{"compound": "NiAl", "space_group": "Pm-3m", "system": "Mn on Ni's site at the antiphase boundary on (110), with a shift of 1/2[1-11], after sliding sideways from the ideal structure", "method": "r²SCAN", "remark": "not checked against measurements", "segregation energy (on the site nearest the fault plane, negative if bound) [eV]": -0.289}
{"compound": "GaSb", "space_group": "F-43m, no. 216", "system": "substitutional Y on the Ga sublattice at an anti-phase boundary on (110), charge state 0", "method": "r2SCAN (VASP)", "remark": "not checked against measurements", "segregation energy (on the site nearest the fault plane, negative if bound) [eV]": 0.613, "segregation energy (on the lowest site near the fault, negative if bound) [eV]": -0.057}
{"compound": "Si substituting for one Ir atom at a depth of 0.6 Å in Si-terminated IrSi(011)", "system": "c > a > b cell setting, Si does not stay on the site when relaxed", "method": "rev-vdW-DF2", "remark": "this method missed its lab check on pure metals; metastable, as the impurity lies lower away from the site; reference state: a whole plane shifted sideways, so it may depend on the slab's size", "segregation energy (from the like site 3.5 Å deep, negative if this site is favored) [eV]": -0.66}
{"compound": "GaP", "space_group": "F-43m, no. 216", "system": "substitutional B on the Ga sublattice at an anti-phase boundary on (110), after shear displacement parallel to the boundary plane, starting from the ideal structure, defect charge q = 0", "method": "HSE06 on r2SCAN geometries (VASP)", "remark": "not checked against measurements; the reference site may not be converged", "segregation energy (on the site nearest the fault plane, negative if bound) [eV]": -0.195}